DFT (PBEsol) gives the FeCoSi (10-10) surface (P-62m) (d_slab = 10.1 Å) a DOS within ~0.2 eV of EF of 1.157 states/eV per atom, a spin polarization P close to the Fermi level of -68.25 % and a largest on-site spin moment of 2.374 Bohr magnetons. BEEF-vdW predicts that the Rh2AgSn2 (101) surface (P4/mbm) (d_slab = 11.4 Å) has a DOS within ~0.2 eV of EF of 0.484 states/eV per atom.